Computed values

1. TaNbAl₆ [C2/m], (010) surface, 3.8 Å thin film: GGA-PBEsol work function 4.25 eV
2. CaMn₅S₆ [C2/m], (100) surface, 5.5 Å thin film: GGA-PBE (remark: not the ground state) mean distance to the nearest neighbour 2.353 Å, distance between the film's outermost nuclei 4.022 Å, shortest distance between two atoms 2.282 Å
3. MgNSe₃ [R3̄], O substituting for N, O doping level: 12.5%: PBE+D3(BJ) density of states within about 0.4 eV of the Fermi level 0.187 states/eV per atom
4. platinum diselenide (PtSe₂), ultrathin sheet: GGA-PBE lattice constant a 3.747 Å, height between the outermost atoms 2.617 Å
5. BiSbTe₃ [R3m], ultrathin sheet, 1L: PBE+D3 calculated band gap 0.82 eV
6. Ti₃Nb₂C₂N₃ [Imm2]: r2SCAN+rVV10 (remark: doubtful: it includes the strain energy of another functional's geometry) formation energy -1.35 eV/atom
7. Cu2Al3 [P-3m1], (10-10) surface, 10.8 Å film: EAM (force field) surface energy 1.37 J/m2
8. Ga4Al4P7As [P3m1], neutral P vacancy (site 3 of 7), 48-atom cell, from the pure elements: MACE-MPA-0 (machine-learned potential) formation energy 2.88 eV
9. HfTiGe₂Si₂ [F222], (110) surface, 4.3 Å thin film: GGA-PBEsol surface energy 1.91 J/m2
10. Ta₂VC₃, slab cut parallel to the (001) plane, roughly 14 Å in thickness, a {110} face of the cubic parent, outermost tantalum substituted with niobium: optB88-vdW density of states within about 0.2 eV of the Fermi level 0.595 states/eV per atom
11. rock-salt NaCl [Fm-3m], (110) surface, 7.9 Å film: GGA-PBEsol calculated band gap 4.36 eV [experiment: bulk NaCl (Fm-3m): band gap = 8.6 eV (298 K)]
12. WMoSi₄ [C2/m], (100) surface, 11.8 Å thin film: optB88-vdW work function 4.55 eV